Computed values

non-crystalline In–Ga–Zn oxide with [In]:[Ga]:[Zn] = 1:2:1, O atom (bonded to 1 In and 2 Ga; 2.53 Å from the defect) at interstitial H (charge -1; as H on metal; nearest metals Ga at 1.5 Å, Ga at 2.7 Å, In at 2.8 Å, Ga at 3.0 Å and Ga at 3.0 Å) by r2SCAN meta-GGA (remark: not checked against measurements; a learned potential made the glass; usually not the lowest form at this charge; includes a lasting rearrangement of the glass; without the cell's charged background, about 0.2 eV higher per unit of positive charge; with the core hole its sign may differ) → initial-state O 1s binding-energy shift (relative to its element's mean in the defect-free film) 0.32 eV, initial-state O 1s binding-energy shift (relative to the same atom without the defect) 0.08 eV
non-crystalline In–Ga–Zn oxide with [In]:[Ga]:[Zn] = 1:1:4, Zn atom (bonded to 4 O; 2.95 Å from the defect) at an O vacancy holding one H (charge -1; as H on metal; the missing O was bonded to 4 Zn; nearest metals Zn at 1.9 Å, Zn at 2.1 Å, Zn at 2.1 Å, Zn at 2.8 Å and Zn at 3.0 Å) by r2SCAN meta-GGA (remark: such values missed their lab check; a learned potential made the glass; it may ionize in a larger cell; metals trap two of the electrons, and in HSE06 such forms are almost never as stable as charge +1) → quadrupole coupling C_Q of ⁶⁷Zn -13.3 MHz, field-gradient asymmetry η 0.59
the gas-phase dissociative ionization e⁻ + AlH2(iPr) → AlH(iPr)⁺ + H + 2 e⁻ by CCSD(T)//ωB97X-D3(BJ) (remark: not checked against measurements) → thermochemical threshold energy at 0 K 10.03 eV
a-Al₂O₃ (7.2 F/nm²), surface Al atom (bonded to F and 4 O, and to F of the adsorbate; 1.8 Å below the adsorbate-free surface's top heavy atom) beside intact adsorbed CHF3, adsorption density 0.90 nm⁻² by r²SCAN+rVV10 (remark: one small patch, and a learned potential made the glass; the surface is metastable, as it has a lower form) → bond length Al-F 1.82 Å, shortest bond length Al-O 1.82 Å, longest bond length Al-O 2.00 Å, bond length Al-F (to the adsorbate) 2.02 Å